Simulation summary

compound; case; method; remark; E(TS) − E(separated reactants) [eV]; transition-state energy relative to the adsorbed products [eV]
a-SiO2 with 4.1 F atoms/nm²; etch step (*O)2SiF2 + HF(g) + HF(g) → (*O)SiF3 + *OH + HF(g) (HF breaking the Si-O back bond, with a second HF as the proton's relay), at the Si atom initially bonded to two F (1.56, 1.58 Å) and two O (1.60, 1.61 Å), 1.61 Å bond cleaved, 1.45 nm² surface cell; HSE06-D3(BJ)//r2SCAN+rVV10 with a CCSD(T) cluster correction; "r2SCAN+rVV10 missed its lab check on barriers; one patch of a glass that a learned potential made; one site of one small amorphous model; the surface is metastable, as it has a lower form"; 0.35; 1.10